Calculated properties

ωB97M-V//ωB97X-D3(BJ) gives the gas-phase dissociation GeH2Me → GeH2 + CH3 (remark: not checked against measurements) a dissociation energy at 0 K of 2.09 eV.
r2SCAN-D4//ωB97X-D3(BJ) predicts that H atom loss from gaseous OsH₄ to form OsH₃ (remark: not checked against measurements) has a dissociation energy at 0 K of 3.01 eV.